When Zr(Hf) substitutional point defect at the 180° domain wall with (010) wall plane in FE orthorhombic Pca2_1 Hf0.5Zr0.5O2 (tetragonal pattern kept, polar layers in register, cations ordered in planes alternating along c, -2% biaxial strain across the polar axis, charge 0, defect at (0, 0, 0) of the non-polar parent cell, one defect per 53 Å² of wall, wall moving with O staying in its cation tetrahedron) is calculated with LDA on r2SCAN+rVV10 geometries (remark: not checked against measurements), the highest overall energy barrier for domain-wall motion past the defect in the easier direction is 0.283 eV and the Ea for domain-wall motion past the defect (overall, hard direction) is 0.291 eV.